Calculated properties

* Bi2Nb3S6 (P63/mcm): HSE calculated electronic band gap 0.00 eV
* SrRuIn4 (Cmcm): r²SCAN calculated electronic band gap 0.00 eV
* Ti<sub>2</sub>TaZn<sub>2</sub> (I4/mmm, tetragonal): r²SCAN calculated electronic band gap 0.00 eV
* CaLaMg2Ge2 (P-3m1): r²SCAN calculated electronic band gap 0.00 eV
* K2BaNpF8 (I-4m2): HSE calculated electronic band gap 4.15 eV
* SrGeRuO<sub>5</sub> (C2/c, monoclinic): r²SCAN calculated electronic band gap 0.48 eV
* AgZr<sub>2</sub>S<sub>4</sub> (Fd-3m, cubic): HSE calculated electronic band gap 0.00 eV
* MgScInS4 (Imma): HSE calculated electronic band gap 1.70 eV
* ordered Hg<sub>0.25</sub>Cd<sub>0.75</sub>S (Pmn2<sub>1</sub>, orthorhombic): HSE calculated electronic band gap 1.75 eV
* C<sub>14</sub>H<sub>11</sub>LiO<sub>4</sub> (P-1, triclinic): r²SCAN+rVV10 calculated electronic band gap 3.69 eV
* Ca<sub>4</sub>Ir<sub>8</sub>As<sub>7</sub> (P2<sub>1</sub>/m, monoclinic): r²SCAN calculated electronic band gap 0.00 eV
* CsFeInH<sub>6</sub> (P312, trigonal): HSE calculated electronic band gap 2.99 eV
* CsRu(NH<sub>3</sub>)<sub>6</sub>(ClO<sub>4</sub>)<sub>2</sub>Cl<sub>2</sub> (R-3, rhombohedral): r²SCAN+rVV10 calculated electronic band gap 0.95 eV
* NaAgCa<sub>2</sub>Br<sub>6</sub> (R3, rhombohedral): HSE calculated electronic band gap 4.63 eV
* K<sub>3</sub>Sc<sub>2</sub>PaS<sub>6</sub> (C2/m, monoclinic): HSE calculated electronic band gap 0.00 eV
* V<sub>7</sub>As<sub>4</sub> (C2/m, monoclinic): r²SCAN calculated electronic band gap 0.00 eV